{"compound": "Ba₃BiAsS₈", "space_group": "P3m1", "method": "sX-LDA", "remark": "doubtful: it includes the strain energy of another functional's geometry", "ΔH_mix relative to Ba₃As₂S₈ (P3̄m1) and Ba₃Bi₂S₈ (P3̄m1) [meV/atom]": 12.91}